Simulation summary

trigonal InAl$_5$AsSb$_5$ (P3m1); SevenNet-l3i5 (machine-learned potential); E$_f$: -0.20 eV atom⁻¹
rhombohedral In$_2$Ga$_5$N$_7$ (R3m); DFT (LDA) (remark: doubtful: it includes the strain energy of another functional's geometry); E$_f$: -0.71 eV atom⁻¹
monoclinic Ca2HfBiO6 (P2_1/c); DFT-PBEsol; N(E) within ~0.4 eV of E$_F$: 0.221 states/eV per atom
Os2Co3Ge (P-3m1); DFT-PBEsol; N(E) within ~0.2 eV of E$_F$: 1.288 states/eV per atom; degree of spin polarisation around E$_F$: -21.20 %; largest local spin magnetic moment μ$_{spin}$: 0.581 μB; magnetocrystalline anisotropy energy (MAE, easy axis positive): -0.060 meV per atom; magnetocrystalline anisotropy energy density (positive for an easy axis): -0.796 MJ/m³; orbital part of the moment on the most strongly magnetic element: 0.012 μB